1. CaAsN (space group P21/m, no. 11): PET-OMAD-S (machine-learned potential) lowest optical phonon at the zone centre (negative if imaginary) 86.64 cm⁻¹
2. iridium pernitride (space group P21/c, no. 14), +2.4% uniaxial strain along [010]: PBEsol lowest optical phonon at the zone centre (negative if imaginary) 173.1 cm⁻¹
3. Al4Ti2Y (space group I4/mmm, no. 139): PBEsol lowest optical phonon at the zone centre (negative if imaginary) 133.6 cm⁻¹, resistivity from phonons at 300 K (in the basal plane) 58.27 μΩ cm, resistivity from phonons at 300 K (along c) 32.76 μΩ cm, electron-phonon coupling constant λ 0.420, electrons' mean free path at 300 K 3.485 nm
4. Mg3Pt2Rh (space group P4/mmm, no. 123): r²SCAN lowest optical phonon at the zone centre (negative if imaginary) 86.01 cm⁻¹
5. Li2LaInO4 (space group I-42m): PBEsol lowest optical phonon at the zone centre (negative if imaginary) 152.0 cm⁻¹, mean electronic relative permittivity 4.421, long-wavelength refractive index (mean over directions) 2.103, birefringence (extraordinary less ordinary index) 0.015
6. H2AlBr5 (space group P1, no. 1): r2SCAN+D3(BJ) lowest optical phonon at the zone centre (negative if imaginary) 31.40 cm⁻¹
7. Au2Ni4MnMgN2 (space group I4/mmm, no. 139), -3% biaxial strain in the (100) plane: PBEsol (remark: not the ground state) lowest optical phonon at the zone centre (negative if imaginary) 55.54 cm⁻¹
8. RhCo3Zn4 (space group P4/mmm): HSE06 (remark: doubtful: the cell isn't fully relaxed) lowest optical phonon at the zone centre (negative if imaginary) 56.55 cm⁻¹
9. La3Ba (space group P4/mmm, no. 123): PBEsol lowest optical phonon at the zone centre (negative if imaginary) 41.60 cm⁻¹, resistivity from phonons at 300 K (in the basal plane) 72.94 μΩ cm, resistivity from phonons at 300 K (along c) 90.66 μΩ cm, electron-phonon coupling constant λ 1.105, electrons' mean free path at 300 K 1.831 nm
10. ScK3Cl6 (space group R-3, no. 148), +1.6% uniaxial strain along [0001]: HSE06 lowest optical phonon at the zone centre (negative if imaginary) 53.43 cm⁻¹
11. BaMgAu2Si2 (space group P-3m1): MACE-MPA-0 (machine-learned potential) lowest optical phonon at the zone centre (negative if imaginary) 52.76 cm⁻¹
12. Al2Mn (space group P4/mmm, no. 123): PET-OMat-S (machine-learned potential) lowest optical phonon at the zone centre (negative if imaginary) 202.6 cm⁻¹